First-principles data

Compound & Space group & System & Functional & Remark & Result \\
\hline
TiSi & Pnma & Mn dopant on a Ti site & optB86b-vdW on r²SCAN geometries & not checked against measurements & solution energy (against bulk Mn and bulk Ti) 1.80 eV \\
HfO2 & Pca21 & F on O's site next to Mg on Hf's site, charge 0, spin 1/2, on the O site with 3 Hf at a mean 2.10 Å, about C1 symmetry, nucleus: Hf with 7 O at 2.02 to 2.27 Å, 2.27 Å from the atom with the most spin & r²SCAN on HSE06 geometries & this charge is never the stable one; the electron may be partly the host's own & net spin on the atom (in its Voronoi cell) -0.011 electrons \\
O-doped cubic BN (F-43m) with 6.25% of the N sites substituted (5.3×10²¹ cm⁻³) & - & non-SOC calculation, ordered array of neutral impurities, host at its undoped r2SCAN lattice constants & HSE06 on r²SCAN geometries & this method missed its lab check; the mass is rough, as the band is strongly mixed & optical effective mass of the electrons 0.445 m_e; unscreened plasma energy 4.06 eV \\
HfSiO$_4$ & I4$_1$/amd & Mn dopant on a Hf site, charge 0, spin 3/2, about C2v symmetry, nucleus: Si with 4 O at 1.63 to 1.64 Å, 3.68 Å from the atom with the most spin, mean of 2 alike & PBEsol on HSE06 geometries & the isotropic part lacks core polarization & isotropic ²⁹Si hyperfine coupling a -4.13 MHz; axial ²⁹Si hyperfine coupling b (A∥ = a + 2b) -0.54 MHz \\
SiF$_4$ precursor or reactant on an unpassivated β-Si$_3$N$_4$(0001) surface & - & associative (non-dissociative) adsorption at 0.67 nm⁻² & r²SCAN+rVV10 & partly dissociated, with a bond stretched by over 18%; the surface is metastable, as it has a lower form; at best metastable, as a reacted form is lower in r2SCAN+rVV10 & net Bader charge on the adsorbate -0.14 e; vacuum level shift on adsorption 0.00 eV \\
hydroxylated (101) face of α-cristobalite SiO$_2$ with 4.9 OH nm⁻² present as single silanols & - & band of the torsion of OH bonded to Hf (one mode per cell) at the reacting site after the step O-Hf(NEtMe)(OH)2* + H2O → O-Hf(OH)3* + HNEtMe (earlier: Hf(NEtMe)4 binds at O-H and loses NEtMe as HNEtMe, then H2O replaces the grafted group's NEtMe with OH, releasing HNEtMe (twice)), in-plane cell area of 1.6 nm² & DFT-PBEsol & such values missed their lab check in r2SCAN+rVV10; the product may have lower forms; less sure, as it couples to atoms that were held & harmonic wavenumber 439 cm-1 \\
inward diffusion of F at the Si-terminated hexagonal MoSi2(10-11) surface & - & the most weakly bound atom of an adsorbed layer of 5.6 F atoms/nm² (4 per cell), with the others left on the surface, from its most stable site on the surface to that up to 2.15 Å deep & r²SCAN+rVV10 + harmonic transition-state theory on rescaled rev-vdW-DF2 geometries and vibrations & not checked against measurements; rough, as the saddle is mainly a motion of other atoms; the saddle leads to a state with another adatom moved & log10 of the rate constant in s⁻¹ (200 °C) -42.1; log10 of the rate constant in s⁻¹ (300 °C) -32.6; log10 of the rate constant in s⁻¹ (400 °C) -25.9 \\
O-precovered Ru(0001) (0.25 ML, hcp sites, 2×2) & - & Br atom (bonded to Ti, and to 2 Ru of the surface; Br-Ti 2.86 Å, Br-surface Ru 2.61 to 2.62 Å) of intact adsorbed TiBr4, adsorption density 0.99 nm⁻² & RPBE ΔSCF on r²SCAN+rVV10 geometries & its lab check passed, but had no case like this; partly dissociated, with a bond stretched by over 18%; at best metastable, as a reacted form is lower; a bond of the surface opens & core-level Br 3d5/2 binding energy (from the Fermi level, calibrated to one measured line) 69.06 eV \\
A-type La$_2$O$_3$ & - & F dopant on an O site neighboring the O vacancy, lowest-energy configuration for each charge state & DFT-r2SCAN & the supercell may bias an open shell's anisotropy; not checked against measurements & lowest principal value of the elastic dipole (positive if it expands the crystal) (charge -1, Fermi level at the valence band top) 1.4 eV; middle principal value of the elastic dipole (positive if it expands the crystal) (charge -1, Fermi level at the valence band top) 6.0 eV; highest principal value of the elastic dipole (positive if it expands the crystal) (charge -1, Fermi level at the valence band top) 8.4 eV \\
amorphous gallium zinc oxide with an atomic Ga:Zn ratio of 1:5 & - & Zn atom (bonded to 4 O; 3.09 Å from the defect) at interstitial H (charge -1; as a hydroxyl; nearest metals Zn at 2.3 Å, Zn at 2.4 Å, Zn at 2.6 Å, Ga at 2.6 Å and Zn at 2.6 Å) & LAK on r²SCAN geometries & such values missed their lab check; a learned potential made the glass; metals trap two of the electrons, and in HSE06 such forms are almost never as stable as charge +1; includes a lasting rearrangement of the glass; the sign means little, as η is near 1 & quadrupole coupling C_Q of ⁶⁷Zn 13.2 MHz \\
amorphous indium zinc oxide with an atomic In:Zn ratio of 1:5 & - & O atom (bonded to 4 Zn; 3.22 Å from the defect) at interstitial H (charge -1; as a hydroxyl; nearest metals Zn at 2.4 Å, Zn at 2.5 Å, Zn at 2.7 Å, Zn at 2.8 Å and In at 2.8 Å) & DFT-r2SCAN & not checked against measurements; a learned potential made the glass; it may ionize in a larger cell; metals trap two of the electrons, and in HSE06 such forms are almost never as stable as charge +1; includes a lasting rearrangement of the glass; without the cell's charged background, about 0.2 eV higher per unit of positive charge; with the core hole its sign may differ & initial-state O 1s binding-energy shift (relative to its element's mean in the defect-free film) 0.20 eV; initial-state O 1s binding-energy shift (relative to the same atom without the defect) 0.39 eV \\
near-interface V_Ga, fully strained (pseudomorphic) Al$_{0.5}$Ga$_{0.5}$N on GaN(0001) & - & 4.2 Å into GaN from interface 2, N-face GaN (000$\bar{1}$) / Al$_{0.5}$Ga$_{0.5}$N, 4-fold N coordination & DFT-HSE06 & one site in one model; the defect moves or rebonds away from this site & net spin moment (charge state +3) 0.00 μB; shortest distance across the vacancy, N-N (charge state +3) 1.53 Å \\
Sb_Mg-doped MgZnO$_2$ (Pmc21) at 6.25% site fraction, 1.3×10²¹ Sb/cm³ & - & chemically ordered alloy, neutral supercell dopants, host r2SCAN lattice constants, m site symmetry, SOC neglected & HSE06 on r²SCAN geometries & not checked against measurements; another form is close in energy, and other methods may prefer it; the valence band edge is ill-defined & theoretical mean energy of the Sb s level in the gap (above the valence band edge) 0.940 eV; theoretical bottom of the Sb s level in the gap (above the valence band edge) 0.93 eV; theoretical top of the Sb s level in the gap (above the valence band edge) 0.960 eV; filling of the Sb s level in the gap 100 %; share on Sb of the Sb s level in the gap 28 % \\
second intermediate in the aqueous cleavage of the Si-O bond of SiF3-OAl(OH)2(H2O) (a cluster model of a silicate of Al) by H3PO4 & - & 3 further explicit waters, etchant at 1 mol/L, associative path; at this point: adduct & ωB97M-V/SMD//B3LYP-D4 & - & Si-O Wiberg bond order (bond to the leaving group) 0.51; intrinsic atomic orbital charge on the central Si 2.03 e; intrinsic atomic orbital charge on the leaving O -0.85 e \\
orthorhombic PbZrO$_3$ & - & Ge dopant on a Pb site, Wyckoff site 4g, coordinated by 4 O atoms, average bond length 2.50 Å & DD-RSH-CAM & this charge state isn't settled & distance from the Ge atom to its nearest neighbour, O (charge +2) 1.78 Å; displacement of the Ge atom from the lattice site (charge +2) 0.64 Å; distance from the Ge atom to its nearest neighbour, O (charge 0) 1.93 Å; displacement of the Ge atom from the lattice site (charge 0) 0.45 Å; distance from the Ge atom to its nearest neighbour, O (charge -2) 2.00 Å; displacement of the Ge atom from the lattice site (charge -2) 0.30 Å \\
antipolar orthorhombic (Pbca) Hf0.5Zr0.5O2 with uncompensated vacancies on 1.56% of the O sites & - & clamped to the polar phase's (111) plane at +2% biaxial strain, in its own lowest orientation, one quasi-random Hf16Zr16O63 cell & HSE06 on r²SCAN+rVV10 geometries & not checked against measurements & highest filled level relative to the polar Pca21 film's (aligned at the anions) 0.00 eV; lowest empty level relative to the polar Pca21 film's (aligned at the anions) -0.01 eV \\